At the DFT-r2SCAN level, CaMgSe$_{2}$ [P4/mmm] shows an effective mass of electrons of 0.29 m₀.
At the GAM level, Cu$_{2}$HgSiSe$_{2}$S$_{2}$ [Fmm2] shows an effective mass of electrons of 0.15 m₀.
According to DFT-PBEsol, SrPtTeO6 [P312] (remark: doubtful) has an effective mass of electrons of 2.25 m₀.
According to r2SCAN+D3(BJ), CsRbSrS$_{2}$O$_{8}$ [R3m] has an effective mass of electrons of 0.48 m₀.
At the DFT-PBEsol level, Na$_{3}$LiBr$_{4}$ [Pm-3m] shows an effective mass of electrons of 0.31 m₀.
At the DFT-r2SCAN level, MgMoN2 [P63mc] shows an effective mass of electrons of 0.57 m₀.
At the HISS level, Au$_{2}$Hg$_{2}$Sc$_{2}$TeS$_{5}$ [P1] (remark: doubtful) shows an effective mass of electrons of 0.77 m₀.
At the HSE12 level, Ag$_{2}$CuPS$_{4}$ [I-4] shows an effective mass of electrons of 0.25 m₀.
According to HISS+SOC, SrLaS2F [P4/nmm] has an effective mass of electrons of 0.44 m₀.
According to DFT (LDA), Y$_{2}$S$_{2}$Se [Immm] has an effective mass of electrons of 0.41 m₀.
At the BLYP level, CsLiCuAgBr$_{4}$ [C2] shows an effective mass of electrons of 0.62 m₀.
According to DFT-HSE06, BaSrIn$_{4}$O$_{8}$ [Pm] has an effective mass of electrons of 0.32 m₀.
According to DFT-PBEsol, Ga$_{5}$Al$_{2}$P$_{4}$As$_{3}$ [R3m] has an effective mass of electrons of 0.11 m₀.
At the GLLB-SC level, MgZn$_{2}$S$_{2}$Te [Imm2] shows an effective mass of electrons of 0.21 m₀.
At the SCAN+rVV10 level, CsKBaMnBr$_{6}$ [P3m1] shows an effective mass of electrons of 1.26 m₀.
According to SOGGA, ZnInGaSe3Te [P1] has an effective mass of electrons of 0.12 m₀.
According to DFT-r2SCAN, TlCu3O2 [P-3m1] (remark: doubtful: it relaxed to a cell whose proportions differ from the given one's by over 8%) has an effective mass of electrons of 0.47 m₀.
According to DFT-PBEsol, Cd$_{2}$Mg$_{3}$S$_{3}$Se$_{2}$ [R3m] has an effective mass of electrons of 0.16 m₀.
At the DFT-r2SCAN level, Fr$_{2}$TlGaCl$_{6}$ [Fm-3m] shows an effective mass of electrons of 0.40 m₀.
At the DFT-r2SCAN level, GaAlSTe$_{2}$ [Cc] shows an effective mass of electrons of 0.47 m₀.
At the DFT-r2SCAN level, Pb$_{2}$CdSnSe$_{4}$ [R-3m] shows an effective mass of electrons of 0.15 m₀.
At the BLYP level, Ca$_{2}$Sc$_{2}$O$_{5}$ [P4/mmm] shows an effective mass of electrons of 0.80 m₀.
At the DFT-PBEsol level, MgCd$_{2}$Zn$_{5}$Te$_{8}$ [P3m1] shows an effective mass of electrons of 0.09 m₀.
According to r2SCAN+D3(BJ)-ATM, Ag$_{2}$SI$_{4}$ [I4/m] has an effective mass of electrons of 0.61 m₀.